Calculated properties

With PBEsol, we obtain for CdSnBiSb (space group Cm) a calculated Eg of 0.00 eV.
With HSE06, we obtain for BeHgS2 (space group P-4m2) (-2.25% uniaxial strain along [001]) a calculated Eg of 2.06 eV.
With r2SCAN50, we obtain for LiScRhP (space group F-43m) a calculated Eg of 2.71 eV.
Calculations on zircon-type hafnium silicate (at 15 GPa) with PBE0 yield a calculated Eg of 8.43 eV. Experimentally, HfSiO4 (amorphous) at ambient pressure has a band gap of 6.0 eV.
With LDA, we obtain for HfRhCo4 (space group F-43m) (on the lattice of NbRhCo4) a calculated Eg of 0.00 eV.
Calculations on InGa2AlN2As2 (space group Pm) (at 2 GPa) with BEEF-vdW yield a calculated Eg of 0.00 eV.
With TM, we obtain for Ba2La2O2Se3 (space group C2/m) a calculated Eg of 1.94 eV.
With HSE12, we obtain for Cs2HgGeSe4 (space group I-42m) a calculated Eg of 2.94 eV.
Calculations on mercury selenide (HgSe) (space group Pnma) (-0.75% biaxial strain in the (100) plane) with rVV10 (remark: doubtful: the gap is so narrow that the bands may be crossed or inverted) yield a calculated Eg of 0.05 eV. Experimentally, unstrained HgSe (F-43m) has a band gap of 0.0 eV (zero-gap material).
Calculations on Al5P2As2Sb (space group Imm2) with PBEsol yield a calculated Eg of 0.84 eV.
Calculations on TiNbC2 (space group Pmm2) with r2SCAN yield a calculated Eg of 0.00 eV.
With LDA, we obtain for LaInTe2 (space group R3m) (+2% uniaxial strain along [11-20]) a calculated Eg of 0.23 eV.
With PBEsol, we obtain for NbAg4 (space group I4/m) (-2% biaxial strain in the (001) plane) a calculated Eg of 0.00 eV.
Calculations on InGaAl2N4 (space group R3m) (-1.2% biaxial strain in the (0001) plane) with HSE06 yield a calculated Eg of 2.14 eV.
With HSE06, we obtain for TiAu3 (space group I4/mmm) a calculated Eg of 0.00 eV.
With HSE06, we obtain for ordered AlAs0.625Sb0.375 (space group R3m) a calculated Eg of 1.23 eV.